[r2SCAN] Sr2P2O7 (space group #12), substitutional tin on the phosphorus site, 25% Sn: total spin magnetic moment of the cell = 1 μB, maximum local spin moment = 0.190 μB
[MS1] CaSi2O5 (space group #2), substitutional vanadium on the silicon site (site 5 of 5), 1 in 8: total spin magnetic moment of the cell = 1 μB, maximum local spin moment = 0.951 μB
[r2SCAN] FrMnF3 (space group #221), neutral missing fluorine atom, 30-atom cell: total spin magnetic moment of the cell = 1 μB, maximum local spin moment = 4.460 μB
[r2SCAN+D4] BaCaBiBr (space group #166), neutral missing calcium atom, 32-atom cell: total spin magnetic moment of the cell = 2 μB, maximum local spin moment = 0.293 μB
[LDA+U] cubic BaZrO3 (space group #221), substitutional cobalt on the zirconium site, 1 in 8 (remark: doubtful): total spin magnetic moment of the cell = 5 μB, maximum local spin moment = 3.232 μB
[PBEsol+U] CsSc2F7 (space group #65), substitutional titanium on the scandium site, 1 in 8: total spin magnetic moment of the cell = 1 μB, maximum local spin moment = 0.723 μB
[mBEEF] HfZrS2Se2 (space group #156), substitutional bromine on the sulfur site (site 3 of 4), 1 in 12 (remark: doubtful: the moment doesn't fit the electron count, so bands are partly filled on this k-mesh): total spin magnetic moment of the cell = 0.623 μB, maximum local spin moment = 0.143 μB
[rSCAN] SrTaNO2 (space group #6), neutral missing tantalum atom (next to 3 N and 3 O), 30-atom cell: total spin magnetic moment of the cell = 1 μB, maximum local spin moment = 0.313 μB
[r2SCAN] delafossite YCuO2 (space group #166), substitutional rhodium on the copper site, 25% Rh: total spin magnetic moment of the cell = 2 μB
[SCAN+rVV10] Na2CdSnBr6 (space group R3), neutral Br interstitial, 30-atom cell: total spin magnetic moment of the cell = 0.998 μB, maximum local spin moment = 0.287 μB
[BEEF-vdW] In3Al3N5P (space group #8), substitutional germanium on the aluminum site (site 2 of 3), 1 in 9 (remark: doubtful): total spin magnetic moment of the cell = 0.333 μB, maximum local spin moment = 0.093 μB
[LDA+SOC] HfZrTiS6, Cl substituting for S (next to 2 Hf and 1 Zr) in a sheet, 8.33% Cl (remark: doubtful): total spin magnetic moment of the cell = 0.333 μB, maximum local spin moment = 0.117 μB, largest single-atom μ_orb (magnitude) = 0.001 μB
[r2SCAN] NaBaHgBi (space group #216), neutral sodium-on-mercury antisite defect, 32-atom cell (remark: doubtful): total spin magnetic moment of the cell = 0.929 μB, maximum local spin moment = 0.146 μB
[PBEsol+D3(BJ)] In3Ga5TeSe7 (space group #156), substitutional mercury on the gallium site (site 3 of 5), 1 in 15 (remark: doubtful): total spin magnetic moment of the cell = 0.102 μB, maximum local spin moment = 0.019 μB
[r2SCAN+D3(BJ)] Mg2SnZnO4 (space group Pmm2), Au substituting for Zn, 1 in 4: total spin magnetic moment of the cell = 1 μB, maximum local spin moment = 0.122 μB
[optB88-vdW] In3GaN2As2 (space group #8), neutral missing indium atom (next to 1 N), 48-atom cell (remark: doubtful): total spin magnetic moment of the cell = 0.250 μB, maximum local spin moment = 0.130 μB